Simulation summary

When SrCa2Se3 (P-3m1) is calculated with HSE06, the electronic permittivity is 4.90, the refractive index is 2.21, the birefringence is 0.002, the reflectance below the gap is 0.143 and the electronic polarisability is 22.1 Å³ per formula unit.

When AsPSiZn (No. 24) (for T = 300 K) is calculated with r2SCAN, the frequency below which heat is carried (50%) is 49 cm-1 and the frequency below which heat is carried (90%) is 89 cm-1.

When CsGdZnSe3 (Cmcm) (at 600 K) is calculated with r2SCAN+rVV10, the frequency below which heat is carried (50%) is 38 cm-1 and the frequency below which heat is carried (90%) is 104 cm-1.

We ran r2SCAN+U on Ba<sub>2</sub>MnO<sub>6</sub>Ta (No. 139) and found that its nearest neighbours (Mn–O) is 1.95 Å, its nearest neighbours (Ta–O) is 1.97 Å and its nearest neighbours (Ba–O) is 2.80 Å.

We ran r2SCAN on MgNi<sub>2</sub>Sb<sub>2</sub>Ti (No. 122) (for T = 300 K) and found that its frequency below which heat is carried (50%) is 71 cm-1 and its frequency below which heat is carried (90%) is 116 cm-1.

When AlNTi<sub>2</sub> (No. 194) is calculated with r2SCAN, the nearest neighbours (Ti–N) is 2.08 Å and the nearest neighbours (Ti–Al) is 2.82 Å.

When CaSe<sub>4</sub>Sn<sub>3</sub> (No. 65) is calculated with r2SCAN+rVV10, the volume is 26.9 Å³ per atom.

We ran r2SCAN on Li4SnS4 (Pnma) and found that its highest phonon frequency is 475 cm-1, its highest longitudinal phonon frequency at gamma is 475 cm-1, its mean phonon frequency is 241 cm-1, its Debye temperature of the mean phonon frequency is 462 K, its widest phonon gap is 0 cm-1 and its zero point energy is 44.8 meV/atom.